First-principles data

With a mean-field microkinetic model on RPBE//rev-vdW-DF2 (worse than guessing on published processes), we obtain for thermal ALD of Ru on Ru(0001) from Ru(cymene)(tmm), then O2, then NH3 (doses: 10 Pa for 2 s then 100 Pa for 10 s then 100 Pa for 10 s, with 5 s purges, cymene: p-cymene, tmm: trimethylenemethane) (remark: this model missed its lab check; the model has no sink for the precursor's carbon, so any that stays limits growth; etching; that may be false, as this functional puts deposition too far uphill; etching may be this functional's error) a net growth per cycle (GPC) of Ru at 400 °C of -1.2 atoms/nm².
With a mean-field microkinetic model on rev-vdW-DF2 (worse than guessing on published processes), we obtain for thermal ALD of RuSi on Ru/Si-terminated CsCl-type RuSi(110) from Ru(chd)(CO)3, then SiH2Cl2 (doses: 10 Pa for 2 s then 100 Pa for 10 s, with 5 s purges, chd: 1,3-cyclohexadiene) (remark: this model missed its lab check; growth from the precursor alone may be false; the model has no sink for the precursor's carbon, so any that stays limits growth; some by-products' volatility is assumed; unlimited, CVD-like growth from an endless supply of gas, off the film's composition, with solid C favoured) a net growth per cycle (GPC) of Ru at 400 °C of 0.74 atoms/nm² and a net growth per cycle (GPC) of Si at 400 °C of 1.1 atoms/nm².